- tetragonal ZrO$_2$:Sr,Ta (P42/nmc, 3.12% Sr and 6.25% Ta relative to all cations), stress-free, one quasi-random Zr29Ta2SrO64 cell: r2SCAN+rVV10 (remark: not checked against measurements) shortest pseudocubic lattice parameter 5.088 Å, length of the middle pseudocubic axis 5.102 Å, longest pseudocubic lattice constant 5.210 Å